Comparing methods with experiment: Curie-Weiss temperature

pyrite-type MnSe2 (Pa-3): calculated: DFT-r2SCAN -543 K | experiment: -483 K (pyrite, Curie-Weiss fit 200-475 K, magnetic susceptibility); -480 K (pyrite)
perovskite KNiF3: calculated: r2SCAN+U fit to orders -290 K; r2SCAN+U -290 K; r2SCAN linear response -414 K | experiment: -851 K (fit above 650 K)
perovskite GdVO3: calculated: r2SCAN+U -37 K | experiment: -40 K (distorted perovskite, annealed sample, magnetic susceptibility)
SrGd2O4 (Pnma): calculated: DFT-r2SCAN -20 K | experiment: -6 K (orthorhombic)